Calculated properties

* La₃Rh₃Sb₄ (space group I4̄3d): DFT (r2SCAN) crystallographic density D_x 8.15 g/cm³, decomposition energy (negative if stable) 101 meV atom⁻¹, cohesive energy per atom 4.84 eV atom⁻¹, Fermi-level density of states 0.69 per eV per atom